Calculated properties

| Formula | System | Theory | Remark | Result |
|---|---|---|---|---|
| hydroxylated rutile SnO2(110), with 4.7 terminal OH and 4.7 bridging OH per nm² | reaction O-ZnEt* + H2O → O-Zn(OH)* + C2H6 (co-reactant's ligand exchange; following O-H* + ZnEt2 → O-ZnEt* + C2H6; the grafted Zn is bonded to one O and one OH of the surface), 1.29 nm² cell | HSE06-D3(BJ)//r²SCAN+rVV10 | r2SCAN+rVV10 missed its lab check on barriers; a lower path may exist; sensitive to the slab's thickness | activation barrier (from the adsorbed state) 1.13 eV; transition-state energy (relative to the separated reactants) 0.28 eV |
| fluorine-covered α-cristobalite SiO2(101) at 4.9 F atoms/nm² | etch step (*O)3SiF + CF3(g) → (*O)2SiF(CF3) + *O• (CF3• breaking the Si-O back bond, from the Si side), 1.63 nm² cell | HSE06-D3(BJ)//r²SCAN+rVV10 | this method missed its lab check on barriers; a lower path may exist; semilocal DFT tends to lower or remove radicals' barriers | activation barrier (from the adsorbed state) 2.74 eV; transition-state energy (relative to the separated reactants) 2.61 eV; reverse barrier 0.27 eV; overall barrier (largest rise from any state to a later one) 2.74 eV |
| Si(001)-(2×1):H | reaction Ga(CH3)3(g) + H* → Ga(CH3)2* + CH4(g) (exchange with a surface group; the two bonds swap partners) at a surface Ge atom next to Si, 2.36 nm² cell | r²SCAN+rVV10 | not checked against measurements | activation barrier (from the adsorbed state) 0.84 eV; transition-state energy (relative to the separated reactants) 0.37 eV; reverse barrier (from the adsorbed products) 1.70 eV; overall barrier (largest rise from any state to a later one, desorption included) 0.84 eV |
| Ge(100)-(2×1), with one H on each dimer atom | etch step (*Ge)2(*GeH)GeH + H2O(g) + H2O(g) → (*Ge)2GeH(OH) + *GeH2 + H2O(g) (H2O breaking the Ge-Ge dimer bond, with a second H2O as the proton's relay), 1.28 nm² cell | r²SCAN+rVV10 | this method missed its lab check on barriers | activation barrier (from the adsorbed state) 1.22 eV; overall barrier (largest rise from any state to a later one, desorption included) 1.22 eV |
| Si(110) surface with each topmost Si atom bonded to one F atom | etch step (*Si)(*SiF)2SiF + NH3(g) → (*Si)(*SiF)2Si(NH2) + HF(g) (NH3 replacing F), 1.25 nm² cell | r²SCAN+rVV10 | this method missed its lab check on barriers | activation barrier (from the adsorbed state) 1.00 eV; transition-state energy (relative to the separated reactants) 0.26 eV; reverse barrier (from an intermediate) 0.82 eV; overall barrier (largest rise from any state to a later one, desorption included) 1.22 eV |
| monoclinic HfO2(-111) bearing 2.3 terminal OH and 2.3 bridging OH per nm² (hydroxylated) | reaction O-H* + GeF4 → O-GeF3* + HF (first ligand exchange), 1.31 nm² cell | RPBE//r²SCAN+rVV10 | r2SCAN+rVV10 missed its lab check on barriers; other bonds change too | activation barrier (from the adsorbed state) 0.74 eV; overall barrier (largest rise from any state to a later one, desorption included) 0.74 eV |
| bixbyite-structure In2O3(111) surface hydroxylated with 3.4 bridge-bonded OH per nm² | reaction O-H* + InMe2(dmp) → O-InMe2* + NMe2Pr (first ligand exchange; dmp = 3-dimethylaminopropyl), 1.78 nm² cell | rev-vdW-DF2//r²SCAN+rVV10 | r2SCAN+rVV10 missed its lab check on barriers; a higher saddle may lie on the way | activation barrier (from the adsorbed state) 0.82 eV; transition-state energy (relative to the separated reactants) -0.08 eV; reverse barrier (from the adsorbed products) 1.31 eV |
| amorphous Si3N4 with 4.3 NH2 and 4.3 NH per nm² | etch step (*N)3Si(NH2) + HF(g) + HF(g) → (*N)3SiF + HF(g) + NH3(g) (HF replacing NH2, with a second HF as the proton's relay), at a site where one Si atom starts bonded to N at 1.73, N at 1.73, N at 1.79, N at 1.79 Å, 1.16 nm² cell | ωB97M-V//r²SCAN+rVV10 | r2SCAN+rVV10 missed its lab check on barriers; a higher saddle may lie on the way; its edge-sharing tetrahedra may be unusually reactive; one patch of a glass that a learned potential made; one site of one small amorphous model; the saddle covers only a later part of the step; the surface is metastable, as it has a lower form | activation barrier (from the adsorbed state) 0.71 eV; transition-state energy (relative to the separated reactants) -0.91 eV; overall barrier (largest rise from any state to a later one, desorption included) 0.91 eV |